Simulation summary

r2SCAN meta-GGA gives Ti$_5$MnSn$_3$ (P6$_3$/mcm) an occupation n_5p per Sn atom of 3.2 and an occupied Sn 5p band centre relative to E$_F$ of -2.96 eV. r²SCAN+rVV10 gives Pd3IrTe8 (C2/m) a calculated E$_g$^SOC of 0.00 eV. r2SCAN meta-GGA predicts that Ag9In2Ga (P4/mmm) has an optical reflectivity R at 450 nm of 68 %, an optical reflectivity R at 550 nm of 87 %, an optical reflectivity R at 633 nm of 88 % and an optical reflectivity R at 650 nm of 88 %. r2SCAN meta-GGA predicts that ScCo6Si4 (P-6m2) has a d$_{NN}$(Co–Si) of 2.26 Å and a d$_{NN}$(Sc–Si) of 2.83 Å. r2SCAN meta-GGA predicts that HfFeBC (P4/nmm) has a ΔE$_f$ of -0.57 eV/atom. r²SCAN+rVV10 gives ordered Bi$_2$Te$_{1.5}$Se$_{1.5}$ (Cm) an electron mass parallel to the b-axis of 0.12 m0, a conduction-band effective mass along c of 0.12 m0 and an electron effective mass m* parallel to the reciprocal axis a* of 0.38 m0. r2SCAN meta-GGA gives Ca$_2$Pd$_4$InAs$_3$ (P$\bar{4}$m2) an absolute value of eQV_zz/h at the indium nucleus of 204 MHz and a frequency of the uppermost In NQR line of 34.0 MHz. r2SCAN meta-GGA predicts that Yb$_2$O$_2$S (P$\bar{3}$m1) has a K/μ of 1.77, a speed of longitudinal sound waves of 5.05 km/s, a transverse elastic wave velocity v$_t$ of 2.87 km/s, a Debye-averaged speed of sound of 3.19 km/s, a Θ$_D$ of 380 K and a minimum phonon thermal conductivity of 0.96 W/m-K. r2SCAN meta-GGA gives K$_3$YF$_7$ (Cm) a net magnetic moment μ of 0.09 Bohr magnetons per atom. r²SCAN+rVV10 gives C13H13AgN4O3S (P-1) a volume per atom of 9.8 A^3/atom. r²SCAN+rVV10 gives monoclinic K2UI8 (potassium uranium iodide) (C2/m, monoclinic) an occupation n_3p per K atom of 6.0, a mean energy of the filled potassium 3p states measured from the valence band edge of -13.48 eV, an occupation n_6d per U atom of 2.4, an occupation n_5f per U atom of 2.9, a mean energy of the filled uranium 5f states measured from the valence band edge of -0.59 eV and an occupation n_5p per I atom of 5.3. HSE06 hybrid DFT predicts that MgGaBO$_4$ (Cmcm) has a calculated band gap of 4.91 eV. HSE06 hybrid DFT gives PuRuF$_6$ (P$\bar{1}$) a calculated minimum vertical gap between the valence and conduction bands of 2.35 eV. r2SCAN meta-GGA predicts that AgAlSiO4 (R3c) has an occupation n_4d per Ag atom of 9.9, a mean energy of the filled silver 4d states measured from the valence band edge of -1.27 eV, an occupation n_3p per Al atom of 0.7, a mean energy of the filled aluminum 3p states measured from the valence band edge of -4.25 eV, an occupation n_3p per Si atom of 0.9 and a mean energy of the filled silicon 3p states measured from the valence band edge of -4.79 eV. r2SCAN meta-GGA predicts that Ba$_2$CaPt$_4$In$_3$ (P$\bar{4}$m2) has a DOS(E$_F$) of 0.55 per eV per atom. r2SCAN meta-GGA predicts that Y$_3$Ag$_3$Ge$_2$Si (P$\bar{6}$2m) has a volume per atom of 20.4 A^3/atom. r2SCAN meta-GGA gives Zn$_2$Ga$_4$Sn (C2/m) a C$_{abs}$/V of a small sphere in water (400–700 nm) of 3.4 μm²/μm³ and a C$_{abs}$/V of a small sphere in water (700–1350 nm) of 1.2 μm²/μm³. r2SCAN meta-GGA gives Sc3Mg3Pt2 (P-62m) an ε″ (interband, 0.5 eV) of 89, an ε″ (interband, 0.75 eV) of 69, an ε″ (interband, 1 eV) of 37, an ε″ (interband, 1.25 eV) of 28, an ε″ (interband, 1.5 eV) of 25 and an ε″ (interband, 2 eV) of 15. r²SCAN+rVV10 gives CsCaHgBr$_5$ (C2/c) a ΔE$_f$ of -1.57 eV/atom. r2SCAN meta-GGA gives RbGeON (Pca2$_1$) an occupation n_4p per Rb atom of 5.9, a mean energy of the filled rubidium 4p states measured from the valence band edge of -9.74 eV, an occupation n_4s per Ge atom of 0.7, a mean energy of the filled germanium 4s states measured from the valence band edge of -8.16 eV, an occupation n_4p per Ge atom of 1.2 and a mean energy of the filled germanium 4p states measured from the valence band edge of -3.86 eV. r²SCAN+rVV10 predicts that Ta$_2$WTe$_6$ (C2/m) has an elastic constant C$_{44}$ of 30.7 GPa, an elastic constant C$_{55}$ of 18.5 GPa, an elastic constant C$_{66}$ of 28.8 GPa, an elastic constant C$_{15}$ of 5.1 GPa, an elastic constant C$_{25}$ of 5.2 GPa and an elastic constant C$_{35}$ of 27.4 GPa. r²SCAN+rVV10 predicts that Na$_3$Ba$_2$SrBiSb$_2$ (Amm2) has a principal component of the electric field gradient at the barium site of 9.85 ×10²¹ V/m², an asymmetry parameter of the electric field gradient at Ba of 0.06, an absolute value of eQV_zz/h at the barium nucleus of 56.2 MHz, a frequency of the uppermost Ba NQR line of 28.1 MHz, a principal component of the electric field gradient at the strontium site of 4.98 ×10²¹ V/m² and an asymmetry parameter of the electric field gradient at Sr of 0.01. r²SCAN+rVV10 predicts that C$_{12}$H$_8$Ag$_2$N$_4$ (C2/c) has an electron effective mass m$_n$* (density of states) of 6.7 m0, an effective density of states for electrons at T = 300 K of 4.4e+20 cm⁻³, an energy separation to the next conduction band of 0.00 eV, a m$_h$* of 3.1 m0, a m$_{dh}$* of 2.8 m0 and an effective density of states in the valence band at 300 K of 1.2e+20 cm⁻³. HSE06 hybrid DFT predicts that CsRb$_2$CrF$_6$ (P$\bar{1}$) has a calculated band gap of 5.95 eV. r²SCAN+rVV10 predicts that FeTa$_2$Se$_6$ (C2/m) has a d$_{NN}$(Fe–Se) of 2.38 Å and a d$_{NN}$(Ta–Se) of 2.61 Å. r²SCAN+U predicts that Sr$_2$LuCrO$_6$ (C2/m) has a net magnetic moment μ of 0.10 Bohr magnetons per atom. r²SCAN+rVV10 gives BaOsO4I (C2/m) a volume per atom of 22.6 A^3/atom. r2SCAN meta-GGA predicts that Ta7Fe6B8 (P6/m) has a volume per atom of 10.7 A^3/atom. r2SCAN meta-GGA predicts that Cs3Rb4Au5O2 (Immm) has a volume per atom of 33.5 A^3/atom. r²SCAN+rVV10 shifted to the HSE06 gap predicts that YInTe$_2$ (Amm2) has a RI at 589 nm (along a) of 1.96, a refractive index n along [010] at λ = 589 nm of 3.38 and a refractive index for 589 nm light polarised parallel to the c-axis of 4.65. r2SCAN meta-GGA predicts that Li$_4$SnSe$_4$ (Pnma) has a VB1–VB2 splitting of 0.00 eV. HSE06 hybrid DFT gives ZrSnS$_2$ (R$\bar{3}$m) a calculated band gap of 0.00 eV.